Computed values

According to DFT-PBEsol, GeZrO$_{4}$ (R$\bar{3}$m, #166) has a formation energy of -2.25 eV per atom.
At the DFT-PBE level, Sn$_{4}$Cu$_{3}$Au (C2/m, #12) shows a formation energy of -0.07 eV per atom.
At the optB88-vdW level, LiCsO (P6$_{3}$/mmc, #194) shows a formation energy of -1.57 eV per atom.
At the DFT-PBE level, V2Fe2Nb2Sn5 (Ibam) shows a formation energy of 0.10 eV per atom.
According to DFT (LDA), MgB$_{2}$I$_{8}$ (P$\bar{3}$m1, #164) (remark: doubtful: it includes the strain energy of another functional's geometry) has a formation energy of -0.45 eV per atom.
According to DFT-r2SCAN, SiGa (I$\bar{4}$m2, #119) (remark: doubtful: it includes the strain energy of another functional's geometry) has a formation energy of 0.38 eV per atom.
At the MACE-MPA-0 (machine-learned potential) level, Co$_{6}$WNb (P$\bar{6}$m2, #187) shows a formation energy of -0.10 eV per atom.
At the PET-OMat-S (machine-learned potential) level, Zn$_{2}$GaNi (P4/mmm, #123) shows a formation energy of -0.10 eV per atom.